{"formula": "amorphous In-Ga mixed oxide with a molar In-to-Ga ratio of 1:2", "case": "Ga atom (bonded to 4 O; 3.16 Å from the defect) at interstitial H (charge +1; as a hydroxyl; nearest metals In at 2.5 Å, In at 2.5 Å, In at 2.7 Å, Ga at 2.7 Å and Ga at 2.7 Å)", "xc": "HSE06 on r2SCAN geometries", "remark": "such values missed their lab check; a learned potential made the glass", "quadrupole coupling C_Q of ⁷¹Ga [MHz]": 10.7}
{"formula": "amorphous Ga-Zn mixed oxide with a molar Ga-to-Zn ratio of 2:1", "case": "Ga atom (bonded to 4 O; 3.81 Å from the defect) at an O vacancy holding one H (charge +1; as H on metal; the missing O was bonded to 2 Ga and 1 Zn; nearest metals Ga at 2.1 Å, Zn at 2.4 Å, Ga at 2.5 Å, Ga at 2.6 Å and Zn at 3.2 Å)", "xc": "r²SCAN", "remark": "such values missed their lab check; a learned potential made the glass", "quadrupole coupling C_Q of ⁷¹Ga [MHz]": 28.3, "field-gradient asymmetry η": 0.63}
{"formula": "amorphous In-Ga-Zn-O (In:Ga:Zn = 1:4:1)", "case": "Ga atom (bonded to 4 O; 3.26 Å from the defect) at an O vacancy (charge +2; the missing O was bonded to 2 In and 1 Ga; nearest metals In at 2.3 Å, Ga at 2.7 Å, In at 2.8 Å, Ga at 3.1 Å and Ga at 3.3 Å)", "xc": "LAK on r2SCAN geometries", "remark": "such values missed their lab check; a learned potential made the glass", "quadrupole coupling C_Q of ⁷¹Ga [MHz]": 18.1}
{"formula": "amorphous Ga-Zn mixed oxide with a molar Ga-to-Zn ratio of 5:1", "case": "Ga atom (bonded to 5 O; 2.59 Å from the defect) at interstitial H (charge +1; as a hydroxyl; nearest metals Ga at 2.3 Å, Ga at 2.5 Å, Zn at 2.6 Å, Ga at 2.6 Å and Zn at 3.1 Å)", "xc": "LAK on r2SCAN geometries", "remark": "such values missed their lab check; a learned potential made the glass", "quadrupole coupling C_Q of ⁷¹Ga [MHz]": -10.7}
{"formula": "amorphous Ga2O3 (a-Ga2O3)", "case": "Ga atom (bonded to 4 O; 3.82 Å from the defect) at an O vacancy (charge 0; the missing O was bonded to 3 Ga; nearest metals Ga at 1.7 Å, Ga at 1.7 Å, Ga at 2.1 Å, Ga at 3.1 Å and Ga at 3.2 Å)", "xc": "HSE06 on r2SCAN geometries", "remark": "such values missed their lab check; a learned potential made the glass; the sign means little, as η is near 1", "quadrupole coupling C_Q of ⁷¹Ga [MHz]": 22.6}
{"formula": "amorphous In-Ga mixed oxide with a molar In-to-Ga ratio of 1:5", "case": "Ga atom (bonded to 5 O; 3.57 Å from the defect) at an O vacancy (charge +2; the missing O was bonded to 1 In and 2 Ga; nearest metals Ga at 2.5 Å, In at 2.7 Å, In at 3.4 Å, Ga at 3.6 Å and Ga at 3.7 Å)", "xc": "HSE06 on r2SCAN geometries", "remark": "such values missed their lab check; a learned potential made the glass; includes a lasting rearrangement of the glass", "quadrupole coupling C_Q of ⁷¹Ga [MHz]": 11.3}
{"formula": "amorphous In-Ga-Zn-O (In:Ga:Zn = 3:2:1)", "case": "Ga atom (bonded to 6 O at 1.88 to 2.25 Å), pristine, quenched model 5", "xc": "r²SCAN", "remark": "such values missed their lab check; a learned potential made the glass", "quadrupole coupling C_Q of ⁷¹Ga [MHz]": -14.6, "field-gradient asymmetry η": 0.64}
{"formula": "amorphous In-Ga-Zn-O (In:Ga:Zn = 2:3:1)", "case": "Ga atom (bonded to 4 O; 3.56 Å from the defect) at interstitial H (charge -1; as H on metal; nearest metals Zn at 1.7 Å, Zn at 2.0 Å, In at 2.4 Å, In at 2.8 Å and Ga at 3.6 Å)", "xc": "HSE06 on r2SCAN geometries", "remark": "such values missed their lab check; a learned potential made the glass; usually not the lowest form at this charge; includes a lasting rearrangement of the glass", "quadrupole coupling C_Q of ⁷¹Ga [MHz]": -18.2}